Calculated properties

Task: estimate the LDA result for CuHfInPt (F-43m, #216).
Answer: electronic density of states near the Fermi level (within about 0.2 eV) 0.376 states/eV per atom and avg. Fermi velocity vF 4.690 10⁵ m/s

Q: What does r²SCAN give for a (110) slab of AuPt5 (P4/mmm, #123) (d_slab = 9.9 Å) (remark: doubtful)?
A: The electronic density of states near the Fermi level (within about 0.2 eV) is 1.394 states/eV per atom.

Q: What does r2SCAN+D3(BJ) give for a two-dimensional structure of MoNbS2Se2 (C2/m, #12) (layer count 2)?
A: The electronic density of states near the Fermi level (within about 0.2 eV) is 0.482 states/eV per atom.

Q: What does optB88-vdW give for Al4CuNi2 (R-3m, #166)?
A: The electronic density of states near the Fermi level (within about 0.2 eV) is 0.340 states/eV per atom.